r2SCAN meta-GGA gives PtSn4 (No. 68) a formation energy of -0.2 eV/atom.

MACE-MPA-0 (machine-learned potential) predicts that Mn4CuGaC2 (No. 187) has a formation energy of -0.1 eV/atom.